Calculated properties

intermetallic Be4ReGa (No. 216), point defect Al_Ga, site fraction 1/4; DFT-PBEsol; density of states within about 0.4 eV of the Fermi energy 0.479 states/eV per atom
intermetallic VMoCo4 (No. 12); DFT-PBE; density of states within about 0.4 eV of the Fermi energy 1.346 states/eV per atom; DOS spin polarization near EF -33.93 %; largest single-site spin moment (m_max) 0.936 Bohr magnetons
intermetallic LaTh3Zn2 (No. 42), point defect V_Zn⁰, periodic cell with 24 atoms; DFT-PBEsol; density of states within about 0.4 eV of the Fermi energy 1.201 states/eV per atom
GaAlNAs (P3m1); DFT-PBE; density of states within about 0.4 eV of the Fermi energy 0.110 states/eV per atom
ZrN (zirconium(III) nitride) (No. 194), point defect B_i⁰, periodic cell with 36 atoms; DFT-PBEsol; density of states within about 0.4 eV of the Fermi energy 0.261 states/eV per atom
TbAl4 (Imma); DFT-PBEsol (remark: doubtful); density of states within about 0.4 eV of the Fermi energy 1.308 states/eV per atom; DOS spin polarization near EF -77.60 %
HfZrCN (No. 160), point defect V_Hf⁰, periodic cell with 28 atoms; DFT-PBE; density of states within about 0.4 eV of the Fermi energy 0.173 states/eV per atom
tantalum tungsten sulfide TaWS4 (No. 187), point defect Sb_S (next to 3 W), site fraction 1/16; optB88-vdW (remark: doubtful); density of states within about 0.4 eV of the Fermi energy 0.478 states/eV per atom
TiP-type zirconium monoarsenide, point defect V_As⁰ (site 2 of 2), periodic cell with 32 atoms; DFT-r2SCAN; density of states within about 0.4 eV of the Fermi energy 0.404 states/eV per atom
intermetallic Fe6Co3PdNi2 (No. 65), point defect Ru_Fe (next to 4 Co, 4 Fe and 4 Ni), doped with 8.33% ruthenium; DFT-PBEsol; density of states within about 0.4 eV of the Fermi energy 1.102 states/eV per atom; DOS spin polarization near EF -16.13 %; total magnetization of the cell 38.65 Bohr magnetons; largest single-site spin moment (m_max) 2.610 Bohr magnetons
WSiC2 (No. 156), point defect Nb_W (site 1 of 2), site fraction 1/8; DFT-PBEsol; density of states within about 0.4 eV of the Fermi energy 0.328 states/eV per atom
ordered Sn0.5Ge0.25Si0.25 (No. 156), point defect Ge_Si⁰ (next to 1 Ge and 3 Sn), periodic cell with 32 atoms; DFT-r2SCAN; density of states within about 0.4 eV of the Fermi energy 0.106 states/eV per atom